Calculated properties

Task: estimate the DD-PBE0 on HSE06 geometries result for the barium–hydrogen complex (Ba_Hf–Hᵢ) in monoclinic HfO₂ (charge 0, spin 1/2, about C1 symmetry, nucleus: Hf with 7 O at 1.98 to 2.35 Å, 2.28 Å from the atom with the most spin) (remark: this charge is never the stable one; the isotropic part lacks core polarization).
Answer: isotropic hyperfine coupling constant of ¹⁷⁷Hf -19.7 MHz and ¹⁷⁷Hf dipolar HFC A_dip (A∥ = A_iso + 2A_dip) -0.58 MHz

Task: estimate the r2SCAN on HSE06 geometries result for the aluminum–lanthanum complex (Al_Zr–La_Hf) in HfO₄Zr in Pc (polar orthorhombic phase, Hf and Zr in alternate (001) planes, charge -1, spin 1/2, about C1 symmetry, nucleus: Hf with 7 O at 2.05 to 2.27 Å, 2.11 Å from the atom with the most spin) (remark: this charge is never the stable one; the isotropic part lacks core polarization).
Answer: isotropic hyperfine coupling constant of ¹⁷⁷Hf -20.8 MHz and ¹⁷⁷Hf dipolar HFC A_dip (A∥ = A_iso + 2A_dip) 0.42 MHz